Computed values

compound; system; functional; remark; substitution energy with bulk Ge and bulk Ni as reference states [eV]
Ge on Ni's site in amorphous Ni50Zr50; mean over sites; PBEsol on r2SCAN geometries; "not checked against measurements; a learned potential made the glass; only 2 sites gave a value"; -0.60